Computed values

Compound	Space group	Theory	Remark	Result
Mn2PBr	R3m, #160	LDA	-	mean Fermi velocity 1.701 10⁵ m/s; largest spin moment on one atom 3.285 μB
zinc-blende MnN	-	AM05	-	mean Fermi velocity 1.391 10⁵ m/s
WMo2	P-3m1, #164	r²SCAN	doubtful	mean Fermi velocity 8.117 10⁵ m/s
GaTe	Pm-3m	PBE	-	mean Fermi velocity 8.528 10⁵ m/s